First-principles data

| Compound | Space group | Case | Theory | Remark | Result |
|---|---|---|---|---|---|
| HfSe | P63/mmc | - | LDA+SOC | - | computed band gap 0.0 eV |
| Al₅MoNiTi | P2, #3 | - | PET-OMat-S (machine-learned potential) | - | bulk modulus 129 GPa |
| Fe2MnPdNi4 | P4/mmm | - | r²SCAN | - | volume 12 Å³ per atom |
| Co2RuAl4 | R3m | - | MACE-MPA-0 (machine-learned potential) | - | shear modulus (Hill average) 60.93 GPa; Young's modulus (Hill average) 159.1 GPa; elastic constant C11 206.8 GPa; elastic constant C12 98.69 GPa; elastic constant C13 80.46 GPa; elastic constant C33 302.7 GPa |
| CdN₃VZn | Cm, #8 | - | SevenNet-0+D3(BJ) (machine-learned potential) | - | energy of formation -0.3 eV per atom |
| C₆H₆Br₂N₂O | P-1, #2 | in the C₆H₆I₂N₂O lattice | DD-RSH-CAM | - | computed smallest direct gap 5.938 eV |
| OPSe₂Y₄ | P2/m, #10 | - | MACE-MPA-0 (machine-learned potential) | without LO-TO splitting | top optical phonon 335 cm⁻¹ |
| AgAuZn₂ | P4/mmm, #123 | - | PBEsol | - | computed band gap 0.0 eV |
| CoPd₅Si₃ | I-4m2, #119 | - | vdW-DF-cx | - | computed band gap 0.0 eV |
| Y4Ir3Au | P4/mmm | at 3 GPa | PBEsol | doubtful | density of states within about 0.2 eV of the Fermi level 0.426 states/eV per atom |
| AgO₃RbSn₂ | R-3m, #166 | - | PBEsol | doubtful | mean electron mass 0.80 electron masses |
| ordered Cd₀.₅Zn₀.₅Te | Pna2₁, #33 | - | r²SCAN | - | longest distance from Cd to its first shell of neighbours 2.844 Å |
| HfS₃TeV | P3m1, #156 | - | HSE06 | - | computed band gap 0.0 eV |
| Cr2S3Se | P3m1 | - | PBEsol+DMFT | - | largest lasting moment of a d shell in the paramagnet 0.132 μB; largest instantaneous moment of a d shell 1.952 μB |
| NiVO4 | Imma | -1.2% biaxial strain in the (001) plane | PBEsol | doubtful | volume 9 Å³ per atom |
| RbIrS2 | P-3m1 | - | LDA | - | bulk modulus 84 GPa |